Compound, Case, Functional, Remark, Result
initially clean (101̄0) surface of GaN after 2.0 N per nm² have each been replaced by 3 F, "reaction N(surface) + 3 HF(g) → 3 F(surface) + NH3(g), in-plane supercell area: 0.99 nm2", rev-vdW-DF2//r2SCAN+rVV10, not checked against measurements, average reaction energy from zero to this coverage -3.50 eV; average reaction energy from 1.0 per nm² to this coverage -3.20 eV
"(112̄0) face of 4H-SiC, initially bare, after uptake of 1.9 Cl per square nanometre", "reaction 1/2 Cl2(g) → Cl(surface), in-plane supercell area: 1.07 nm2", r2SCAN+rVV10, this method missed its lab check on metals, average reaction energy from zero to this coverage -2.47 eV
"initially unpassivated, dimerized silicon (100) in the buckled p(2×2) structure, after adsorbing 13.5 fluorine atoms per nm²", "reaction HF(g) → F(surface) + 1/2 H2(g), in-plane supercell area: 1.18 nm2", HSE06//r2SCAN+rVV10, "r2SCAN+rVV10 missed its lab check on metals; a rebuilt layer, which a real surface needn't reach", average reaction energy from zero to this coverage -1.51 eV
"initially bare Al(100), after adsorbing 12.6 N per nm²", "reaction 1/2 N2(g) → N(surface), 1.27 nm² cell", RPBE//r2SCAN+rVV10, "r2SCAN+rVV10 missed its lab check; a rebuilt layer, which a real surface needn't reach", average reaction energy from zero to this coverage -1.62 eV; average reaction energy from 9.4 per nm² to this coverage -2.11 eV
"HfO₂ (amorphous, initially bare) after HBr adsorption to a surface coverage of 5.0 per square nanometer", "reaction HBr(g) → HBr(surface, split or whole), in-plane supercell area: 1.20 nm2", HSE06//r2SCAN+rVV10, "not checked against measurements; a rebuilt layer, which a real surface needn't reach; one patch of a glass that a learned potential made", average reaction energy from zero to this coverage -1.40 eV; average reaction energy from 2.5 per nm² to this coverage -0.99 eV
"α-quartz SiO2(10-10) with 7.6 vicinal silanols per nm², after replacing 2.3 OH per nm² by Cl", "reaction OH(surface) + HCl(g) → Cl(surface) + H2O(g), 1.31 nm² cell", RPBE//r2SCAN+rVV10, not checked against measurements, average reaction energy from zero to this coverage 0.51 eV; average reaction energy from 0.8 per nm² to this coverage 0.50 eV
"rearranged form of fluorinated α-Al2O3(1-102), with terminal F and bridging F, after replacing 3.3 O per nm² by 2 F each", "reaction O(surface) + F2(g) → 2 F(surface) + 1/2 O2(g), in-plane supercell area: 1.22 nm2", HSE06//r2SCAN+rVV10, "not checked against measurements; a rebuilt layer, which a real surface needn't reach", average reaction energy from zero to this coverage -4.70 eV
Cl-capped Ge(111) (Cl:Ge = 1:1 in the top layer) carrying 14.4 adsorbed O per nm², "reaction 1/2 O2(g) → O(surface), in-plane supercell area: 1.25 nm2", HSE06//r2SCAN+rVV10, "r2SCAN+rVV10 missed its lab check on metals; a rebuilt layer, which a real surface needn't reach", average reaction energy from zero to this coverage -2.25 eV; average reaction energy from 7.2 per nm² to this coverage -2.46 eV
"β-Si₃N₄(101̄0) with 4.5 NH₂ and 4.5 NH per nm², after replacing 0.8 NH₂ per nm² by Cl", "reaction NH2(surface) + 1/2 Cl2(g) → Cl(surface) + 1/2 N2(g) + H2(g), in-plane supercell area: 1.32 nm2", RPBE//r2SCAN+rVV10, not checked against measurements, average reaction energy from zero to this coverage -0.46 eV
"hydroxylated m-ZrO₂(001) [7.5 bridging OH nm⁻², 5.6 OH nm⁻² → Cl]", "reaction OH(surface) + HCl(g) → Cl(surface) + H2O(g), in-plane supercell area: 1.07 nm2", rev-vdW-DF2//r2SCAN+rVV10, not checked against measurements, average reaction energy from zero to this coverage 0.05 eV; average reaction energy from 3.7 per nm² to this coverage 0.16 eV
Au(100) + 11.9 Cl/nm² (adsorbed on the bare surface), "reaction Cl(g) → Cl(surface), in-plane supercell area: 1.34 nm2", rev-vdW-DF2//r2SCAN+rVV10, "r2SCAN+rVV10 missed its lab check; a rebuilt layer, which a real surface needn't reach", average reaction energy from zero to this coverage -2.26 eV
Mo(100) + 10.1 Br/nm² (adsorbed on the bare surface), "reaction Br(g) → Br(surface), in-plane supercell area: 0.79 nm2", r2SCAN+rVV10, this method missed its lab check; r2SCAN+rVV10's magnetism here may be an artefact, average reaction energy from zero to this coverage -3.82 eV
"initially bare Rh(100), after adsorbing 7.0 H per nm²", "reaction 1/2 H2(g) → H(surface), 1.15 nm² cell", rev-vdW-DF2//r2SCAN+rVV10, r2SCAN+rVV10 missed its lab check, average reaction energy from zero to this coverage -0.52 eV; average reaction energy from 3.5 per nm² to this coverage -0.51 eV
Cu(100) + 3.9 S/nm² (adsorbed on the bare surface), "reaction H2S(g) → S(surface) + H2(g), in-plane supercell area: 1.01 nm2", RPBE//r2SCAN+rVV10, r2SCAN+rVV10 missed its lab check, average reaction energy from zero to this coverage -1.27 eV
clean NbN(100) surface after uptake of 5.2 H atoms/nm², "reaction 1/2 H2(g) → H(surface), in-plane supercell area: 0.78 nm2", rev-vdW-DF2//r2SCAN+rVV10, "not checked against measurements; a rebuilt layer, which a real surface needn't reach", average reaction energy from zero to this coverage 0.00 eV; average reaction energy from 2.6 per nm² to this coverage -0.06 eV
"restructured, hydroxylated tetragonal-phase SrTiO₃(001) slab, SrO-terminated, with OH bridging pairs of Sr and lattice OH, 0.8 OH per square nanometre swapped for F", "reaction OH(surface) + 1/2 F2(g) → F(surface) + 1/2 O2(g) + 1/2 H2(g), in-plane supercell area: 1.21 nm2", r2SCAN+rVV10, not checked against measurements, average reaction energy from zero to this coverage -1.13 eV